Simulation summary

| Formula | System | Theory | Remark | Activation barrier from reactants adsorbed at infinite separation [eV] |
|---|---|---|---|---|
| surface step H2O* + Br* → HBr* + OH* on the (111) face of molybdenum | - | RPBE//rev-vdW-DF2 | the saddle is mainly another motion than the bond's breaking | 1.56 |
| the reaction Ru(cymene)(tmm)* + O* → Ru(tmm)* + cyclo[C(CH(CH3)2)CH(O)CHC(CH3)CHCH]* on Ru(0001) | cymene: p-cymene, tmm: trimethylenemethane | rev-vdW-DF2 | this method missed its lab check; the path may rise further; only an estimate, as no saddle converged | 2.53 |
| the reaction IrCl* + H* → Ir* + HCl* on Ir(111) | - | r²SCAN+rVV10//rev-vdW-DF2 | the same calculation in rev-vdW-DF2 missed its lab check; only an estimate, as no saddle converged | 2.28 |
| elementary step AlH(CH3)2I(ads) + Cu(ads) → AlH(CH3)I(ads) + Cu(CH3)(ads) on θ-CuAl2(001) with Al termination | - | RPBE//rev-vdW-DF2 | the surface itself rearranges; the saddle is only one stage's, and another may be higher; DFT didn't follow the whole path | 0.52 |
| Langmuir–Hinshelwood reaction between Al(CH3CH(CH2)CH3)3* and CoCl2* yielding Al(CH3CH(CH2)CH3)3Cl* and CoCl* on the Al/Co-terminated CoAl(110) slab | - | RPBE//rev-vdW-DF2 | may include the slab's own magnetism; the program warned about an electronic state; only an estimate, as no saddle converged; the top lies below the separated reactants or products | -0.01 |
| AlF* + H* → Al* + HF* on the W(110) surface | - | r²SCAN+rVV10//rev-vdW-DF2 | the same calculation in rev-vdW-DF2 missed its lab check | 2.78 |
| surface reaction TiF4(ads) + AlH3(ads) → AlH3F(ads) + TiF3(ads) on Al-terminated Al3Ti(110) | - | r²SCAN+rVV10//rev-vdW-DF2 | the same calculation in rev-vdW-DF2 missed its lab check | 1.12 |
| reaction Rh(hfac)* + H* → Rh* + Hhfac* on Rh(211) | Hhfac: hexafluoroacetylacetone (enol), hfac: hexafluoroacetylacetonate | optB88-vdW//rev-vdW-DF2 | the same calculation in rev-vdW-DF2 missed its lab check; the saddle is only one stage's, and another may be higher; DFT didn't follow the whole path | 1.04 |
| surface reaction Al(CH3)2Cl(ads) + TaI5(ads) → Al(CH3)2ClI(ads) + TaI4(ads) on Al-terminated Al3Ta(110) | - | rev-vdW-DF2 | this method missed its lab check; close to its periodic image, so may depend on the cell's size; further bonds break past the saddle | 0.76 |
| reaction Mo((CH3)3CN)2(N(CH3)2)2* + H* → Mo((CH3)3CN)2(N(CH3)2)* + HN(CH3)2* on Mo/N-terminated β-Mo2N(001) | - | optB88-vdW//rev-vdW-DF2 | the same calculation in rev-vdW-DF2 missed its lab check; the program warned about an electronic state; the saddle is only one stage's, and another may be higher; DFT didn't follow the whole path | 1.69 |
| reaction Rh(acac)3* + H* → Rh(acac)2* + Hacac* on Si-terminated MnP-type RhSi(011) (axes b < a < c) | Hacac: acetylacetone (enol), acac: acetylacetonate | rev-vdW-DF2 | this method missed its lab check; the path may rise further; only an estimate, as no saddle converged | 1.02 |
| surface step CHCHCHCHC* + O* → CCHCHCHC* + OH* on the (0001) face of cobalt | - | RPBE//rev-vdW-DF2 | the program warned about an electronic state | 1.02 |
| adsorbed Si2H6 + adsorbed I → adsorbed SiH3SiH2 + adsorbed HI on Si-terminated NbSi2(10-12) | - | rev-vdW-DF2 | this method missed its lab check; only an estimate, as no saddle converged | 1.33 |
| reaction Ru(Me-amd)* + H* → Ru* + HMe-amd* on Ru/Si-terminated CsCl-type RuSi(110) | HMe-amd: N,N'-dimethylacetamidine, Me-amd: N,N'-dimethylacetamidinate | RPBE//rev-vdW-DF2 | only an estimate, as no saddle converged | 1.47 |
| conversion of adsorbed NiCl2 and adsorbed SiH3 into adsorbed NiCl and adsorbed SiH3Cl on Ni/Si-terminated NiSi(111) | - | r²SCAN+rVV10//rev-vdW-DF2 | the same calculation in rev-vdW-DF2 missed its lab check; a lower minimum lies just before the saddle; further bonds break past the saddle; the top lies below the separated reactants or products | 0.46 |
| surface reaction NH3(ads) + Cl(ads) → NH2(ads) + HCl(ads) on Si-terminated C49 TiSi2(021) (a < c < b setting) | - | optB88-vdW//rev-vdW-DF2 | the same calculation in rev-vdW-DF2 missed its lab check | 1.08 |